amorphous GeSeS (atomic ratio Ge:Se:S = 27:66:7) was studied in r2SCAN+rVV10 (remark: a learned potential made the glass), where its density equals 4.055 g/cm³, its Young's modulus of elasticity equals 14.3 GPa, its average CN equals 2.55, its avg. bond length equals 2.360 angstrom and its formation energy E$_f$ equals -0.172 eV/atom. Within r2SCAN+rVV10, amorphous SiSe (atomic ratio Si:Se = 5:95) (remark: a learned potential made the glass) is found to have a density of 4.100 g/cm³, a Young's modulus of elasticity of 11.6 GPa, an average CN of 2.10, an avg. bond length of 2.345 angstrom and a formation energy E$_f$ of 0.0185 eV/atom. Within r2SCAN+rVV10, amorphous Hf–La–O (21.1 at.% Hf, 14.7 at.% La and 64.2 at.% O) (remark: a learned potential made the glass) is found to have a density of 8.028 g/cm³, a Young's modulus of elasticity of 110 GPa, an average coordination number of the cations of 6.64, an avg. bond length of 2.283 angstrom and a formation energy E$_f$ of -3.76 eV/atom. Within r2SCAN+rVV10, amorphous Al–Y–Sr–O (22.2 at.% Al, 13.2 at.% Y, 5.8 at.% Sr and 58.8 at.% O) (remark: a learned potential made the glass) is found to have a density of 3.971 g/cm³, a Young's modulus of elasticity of 105 GPa, an average coordination number of the cations of 5.29, an avg. bond length of 2.129 angstrom and a formation energy E$_f$ of -3.44 eV/atom. amorphous Ge31As27Te28.1Se13.9 was studied in a learned potential, where its density equals 4.945 g/cm³, its atomic number density equals 33.24 atoms/nm³ and its mean coordination number (MCN) equals 2.944. Within r2SCAN+rVV10, amorphous Hf86Si8Lu6 oxide (remark: a learned potential made the glass) is found to have a density of 8.881 g/cm³, a Young's modulus of elasticity of 136 GPa, an average coordination number of the cations of 6.17, an avg. bond length of 2.088 angstrom and a formation energy E$_f$ of -3.66 eV/atom. Within r2SCAN+rVV10, amorphous Zn$_{23.2}$Ga$_{16.1}$In$_{5.4}$O$_{55.4}$ (remark: a learned potential made the glass) is found to have a density of 5.624 g/cm³, a Young's modulus of elasticity of 102 GPa, an average coordination number of the cations of 4.42, an avg. bond length of 1.974 angstrom and a formation energy E$_f$ of -1.76 eV/atom. amorphous Nb–Ti–Al–Si–O (19 at.% Nb, 6.1 at.% Ti, 3.4 at.% Al, 2.2 at.% Si and 69.3 at.% O) was studied in r2SCAN+rVV10 (remark: a learned potential made the glass), where its density equals 4.119 g/cm³, its Young's modulus of elasticity equals 85.7 GPa, its average coordination number of the cations equals 5.34, its avg. bond length equals 1.923 angstrom and its formation energy E$_f$ equals -2.95 eV/atom. Within r2SCAN+rVV10, amorphous La–Hf–Ti–Al–O (12.4 at.% La, 11.3 at.% Hf, 6.9 at.% Ti, 5.8 at.% Al and 63.6 at.% O) (remark: a learned potential made the glass) is found to have a density of 6.409 g/cm³, a Young's modulus of elasticity of 109 GPa, an average coordination number of the cations of 6.14, an avg. bond length of 2.204 angstrom and a formation energy E$_f$ of -3.61 eV/atom. Within r2SCAN+rVV10, amorphous Hf58Al42 oxynitride with 35% N (remark: a learned potential made the glass) is found to have a density of 7.552 g/cm³, a Young's modulus of elasticity of 168 GPa, an average coordination number of the cations of 5.32, an avg. bond length of 2.029 angstrom and a formation energy E$_f$ of -2.78 eV/atom. amorphous Lu–Ta–O (16.7 at.% Lu, 16.7 at.% Ta and 66.7 at.% O) was studied in r2SCAN+rVV10 (remark: a learned potential made the glass), where its density equals 8.577 g/cm³, its Young's modulus of elasticity equals 114 GPa, its average coordination number of the cations equals 6.14, its avg. bond length equals 2.115 angstrom and its formation energy E$_f$ equals -3.40 eV/atom. Within r2SCAN+rVV10, amorphous Al52Zr20Si19Mg9 oxide (remark: a learned potential made the glass) is found to have a density of 3.520 g/cm³, a Young's modulus of elasticity of 123 GPa, an average coordination number of the cations of 4.80, an avg. bond length of 1.879 angstrom and a formation energy E$_f$ of -3.24 eV/atom.